{"formula": "Sr₄Te₃", "sg": "R3̄m, no. 166", "xc": "PET-OMat-S (machine-learned potential)", "remark": "without LO-TO splitting", "highest phonon wavenumber at q = 0 (without LO–TO splitting) [1/cm]": 141}
{"formula": "CaPt₂GaSi", "sg": "P4/nmm, no. 129", "xc": "DFT (PBEsol)", "remark": "without LO-TO splitting", "highest phonon wavenumber at q = 0 (without LO–TO splitting) [1/cm]": 382}
{"formula": "CaHe2ZrF6", "sg": "Fm-3m", "xc": "DFT (PBEsol)", "remark": "without LO-TO splitting", "highest phonon wavenumber at q = 0 (without LO–TO splitting) [1/cm]": 618}
{"formula": "ordered HfPtS₁.₅Se₂.₅", "sg": "Cm, no. 8", "xc": "PET-OMat-S+D3(BJ) (machine-learned potential)", "remark": "without LO-TO splitting", "highest phonon wavenumber at q = 0 (without LO–TO splitting) [1/cm]": 380}
{"formula": "Zr₂PdAl₃", "sg": "P6₃/mmc, no. 194", "xc": "EAM (force field)", "remark": "doubtful: it relaxed to a cell whose proportions differ from the given one's by over 8%; without LO-TO splitting", "highest phonon wavenumber at q = 0 (without LO–TO splitting) [1/cm]": 382}
{"formula": "YWO₄", "sg": "Cmmm, no. 65", "xc": "MACE-MPA-0 (machine-learned potential)", "remark": "without LO-TO splitting", "highest phonon wavenumber at q = 0 (without LO–TO splitting) [1/cm]": 772}
{"formula": "Zr2InAl", "sg": "Pmmm", "xc": "SG4", "remark": "without LO-TO splitting", "highest phonon wavenumber at q = 0 (without LO–TO splitting) [1/cm]": 269}
{"formula": "Ba₃MnSb₂O₆", "sg": "P3̄m1, no. 164", "xc": "DFT (PBEsol)", "remark": "without LO-TO splitting", "highest phonon wavenumber at q = 0 (without LO–TO splitting) [1/cm]": 486}
{"formula": "VCo8", "sg": "I4/mmm", "xc": "DFT (r2SCAN)", "remark": "doubtful; without LO-TO splitting", "highest phonon wavenumber at q = 0 (without LO–TO splitting) [1/cm]": 278}
{"formula": "ordered Hf₂CSi₀.₅Ge₀.₅", "sg": "P6̄m2, no. 187", "xc": "DFT (PBEsol)", "remark": "without LO-TO splitting", "highest phonon wavenumber at q = 0 (without LO–TO splitting) [1/cm]": 599}
{"formula": "CoNiCu", "sg": "P4mm, no. 99", "xc": "DFT (PBEsol)", "remark": "without LO-TO splitting", "highest phonon wavenumber at q = 0 (without LO–TO splitting) [1/cm]": 296}
{"formula": "PdAuAg", "sg": "C2, no. 5", "xc": "PET-MAD-S 1.6 (machine-learned potential)", "remark": "without LO-TO splitting", "highest phonon wavenumber at q = 0 (without LO–TO splitting) [1/cm]": 176}
{"formula": "SrRuNiSi2", "sg": "I-4m2", "xc": "MACE-MPA-0 (machine-learned potential)", "remark": "without LO-TO splitting", "highest phonon wavenumber at q = 0 (without LO–TO splitting) [1/cm]": 343}
{"formula": "Ca₄YSe₅", "sg": "I4/m, no. 87", "xc": "SevenNet-0 (machine-learned potential)", "remark": "without LO-TO splitting", "highest phonon wavenumber at q = 0 (without LO–TO splitting) [1/cm]": 169}
{"formula": "Ca₂Ni₂Zn", "sg": "Immm, no. 71", "xc": "PET-OMat-S (machine-learned potential)", "remark": "without LO-TO splitting", "highest phonon wavenumber at q = 0 (without LO–TO splitting) [1/cm]": 229}
{"formula": "InSbSSe2", "sg": "P3m1", "xc": "PET-OMat-S+D3(BJ) (machine-learned potential)", "remark": "without LO-TO splitting", "highest phonon wavenumber at q = 0 (without LO–TO splitting) [1/cm]": 222}